Simulation summary

- AsIn₃NP (010) in Cm, 6.1 Å thick film: r2SCAN mean distance to the nearest neighbour 2.280 Å, distance between the film's outermost nuclei 4.804 Å, shortest distance between two atoms 2.074 Å
- AlGaPSb (112̄0) in P3m1, 8.2 Å thick film: PBEsol mean distance to the nearest neighbour 2.416 Å, distance between the film's outermost nuclei 7.279 Å, shortest distance between two atoms 2.319 Å
- In2Te5 in Cmc21, sheet, 2 layers: PBE+D3(BJ) mean distance to the nearest neighbour 2.829 Å, height between the outermost atoms 10.90 Å, mean spacing of the layers 6.690 Å
- BiGeSbTe₄ in R3m, two-dimensional (2D) nanosheet, thickness of 2 layers: r2SCAN+rVV10 mean distance to the nearest neighbour 3.005 Å, height between the outermost atoms 24.85 Å, mean spacing of the layers 13.95 Å
- C₂PbSi (112̄0) in R3m, 5.1 Å thick film: PBEsol mean distance to the nearest neighbour 1.861 Å, distance between the film's outermost nuclei 3.979 Å, shortest distance between two atoms 1.473 Å
- ferroelectric LiNbO₃ (112̄0) in R3c, 5.2 Å thick film: PBE mean distance to the nearest neighbour 1.859 Å, distance between the film's outermost nuclei 4.871 Å, shortest distance between two atoms 1.792 Å
- ordered TiSe₀.₅S₀.₅ (112̄0) in P6̄m2, 11.5 Å thick film: PBEsol mean distance to the nearest neighbour 2.424 Å, distance between the film's outermost nuclei 10.40 Å, shortest distance between two atoms 2.296 Å
- Pt₂SSe₇Sn₂, two-dimensional (2D) nanosheet: LDA mean distance to the nearest neighbour 2.489 Å, height between the outermost atoms 3.016 Å, lattice constant a 7.419 Å, lattice constant b 12.82 Å, mean distance from S to its 3 nearest neighbours 2.448 Å, mean distance from Se to its 3 nearest neighbours 2.591 Å
- IrLaSi₃ (100) in I4mm, 4.3 Å thick film: PBEsol mean distance to the nearest neighbour 2.524 Å, distance between the film's outermost nuclei 2.366 Å, shortest distance between two atoms 2.375 Å
- ordered Ga₀.₆Al₀.₄Sb (100) in Imm2, 6.5 Å thick film: r2SCAN mean distance to the nearest neighbour 2.656 Å, distance between the film's outermost nuclei 4.871 Å, shortest distance between two atoms 2.640 Å
- sinoite (N₂OSi₂), (110)-oriented surface, 4.7 Å thick film: PBEsol mean distance to the nearest neighbour 1.638 Å, distance between the film's outermost nuclei 3.098 Å, shortest distance between two atoms 1.609 Å
- GeHfO₄ (010) in P2₁/m, 7.8 Å thick film: PBEsol mean distance to the nearest neighbour 1.811 Å, distance between the film's outermost nuclei 6.160 Å, shortest distance between two atoms 1.732 Å